* YCo$_{2}$Ge$_{2}$ (space group No. 67), Zn atom occupying a Co lattice site (Zn$_{Co}$) (5-fold site), substitution level 1/12: HISS DOS within ~0.4 eV of E$_{F}$ 0.363 states/eV per atom
* Ru3CoNi2Al6 (space group Amm2), neutral Co-on-Al antisite (next to 6 Al, 4 Ni and 4 Ru), 24-atom cell: r²SCAN mean radial shift ⟨Δr⟩ of the defect's first neighbours (negative if inward) -0.006 angstrom, greatest distance moved by any host atom 0.023 angstrom
* Ir$_{2}$Ni$_{3}$Cu$_{3}$Al$_{8}$ (space group No. 99), Zn atom occupying a Cu lattice site (Zn$_{Cu}$) (next to 8 Al, 1 Cu and 5 Ir), substitution level 1/6: PET-MAD-S 1.6 (machine-learned potential) ΔE$_{sub}$ 0.63 eV
* MgCd5Hg2Se8 (space group Cm): r²SCAN harmonic average of the effective mass of holes over crystal directions 0.182 m₀, formation energy referenced to the R3m phases of Cd$_{3}$HgSe$_{4}$ and Mg$_{3}$HgSe$_{4}$ 0.699 meV atom⁻¹
* RbBeCl3 (space group Cmc21), neutral H interstitial, 30-atom cell: r²SCAN cell spin magnetic moment 1 Bohr magnetons, largest atomic spin magnetic moment 0.345 Bohr magnetons
* La8N2P4BiSb (space group Amm2): SG4 (remark: doubtful: it includes the strain energy of another functional's geometry) ΔH$_{f}$ -1.36 eV per atom
* TaVCrC$_{2}$ (space group No. 160), (11$\bar{2}$0) facet, film thickness 5.9 Å: GGA-PBEsol electron work function 3.95 eV
* SrAg8Ga4 (space group C2/m), neutral Ag vacancy (14-fold site), 26-atom cell, from the pure elements: MS1 (remark: doubtful: it includes the strain energy of another functional's geometry) energy of formation 0.63 eV
* TiSbTe (space group No. 71), (001) facet, film thickness 12.9 Å: r2SCAN+SOC electron work function 4.83 eV
* Ti3Nb (space group Amm2), (010) surface, 7.9 Å film: r²SCAN theoretical E$_{gap}$ 0.00 eV [lab value: bulk Ti3Nb (phase not stated): band gap = 0 eV (a metal, no gap)]
* AgInSe$_{2}$O$_{8}$ (space group No. 12), neutral Se self-interstitial (Se$_{i}$), 36-atom host supercell, chemical potentials taken from the elemental phases: rev-vdW-DF2 (remark: doubtful: it includes the strain energy of another functional's geometry) energy of formation 0.34 eV
* ScAlGe (space group No. 129), Hf atom occupying a Sc lattice site (Hf$_{Sc}$), substitution level 1/8: GGA-PBEsol DOS within ~0.4 eV of E$_{F}$ 0.461 states/eV per atom
* LaPt$_{2}$Au$_{2}$ (space group No. 71): PET-MAD-S 1.6 (machine-learned potential) (remark: doubtful: it relaxed to a cell whose proportions differ from the given one's by over 8%) mean atomic volume 20.4 A^3/atom
* SnGe2 (space group I41/amd), (001) surface, 13.5 Å film, hydrogen-capped: GGA-PBEsol CBM depth below vacuum 4.27 eV
* CaInVF$_{6}$ (space group No. 149), neutral interstitial Cu atom (Cu$_{i}$), 27-atom host supercell, chemical potentials taken from the elemental phases: GGA-PBEsol energy of formation 2.30 eV
* Ta$_{2}$Si (space group No. 140), K atom occupying a Ta lattice site (K$_{Ta}$), substitution level 1/16: SOGGA11 DOS within ~0.4 eV of E$_{F}$ 0.589 states/eV per atom
* MoPd2 (space group I4/mmm), neutral O interstitial, 27-atom cell: GGA-PBEsol DOS within ~0.4 eV of E$_{F}$ 0.761 states/eV per atom
* CaPd4In2 (space group P42/mnm), (100) surface, 7.8 Å film: HSE electron work function 3.71 eV
* YRh2GaSi (space group P4/nmm), (100) surface, 4.1 Å film: HISS theoretical E$_{gap}$ 0.00 eV
* Ni6AuAg3In2 (space group P3m1): r2SCAN+SOC DOS within ~0.4 eV of E$_{F}$ 0.982 states/eV per atom
* MgGaAlSe$_{2}$Te$_{2}$ (space group No. 1), Sb atom occupying a Se lattice site (Sb$_{Se}$) (site 1 of 2), substitution level 1/10: HSE cell parameter a 6.005 angstrom, b-axis lattice constant 6.083 angstrom, c-axis length 7.013 angstrom, avg. dopant–NN distance (3 neighbors) 2.678 angstrom, change in average atomic volume 1.466 %
* SrPdRhGe2 (space group P4/nmm), neutral Rh vacancy, 30-atom cell: r²SCAN DOS within ~0.4 eV of E$_{F}$ 0.462 states/eV per atom
* Pd$_{5}$Al$_{3}$ (space group No. 55), Ni atom occupying an Al lattice site (Ni$_{Al}$) (8-fold site), substitution level 1/12: MACE-MPA-0 (machine-learned potential) ΔE$_{sub}$ 1.97 eV
* TaSi$_{3}$C$_{4}$ (space group No. 38), Nb atom occupying a Ta lattice site (Nb$_{Ta}$), substitution level 1/4: r²SCAN DOS within ~0.4 eV of E$_{F}$ 0.264 states/eV per atom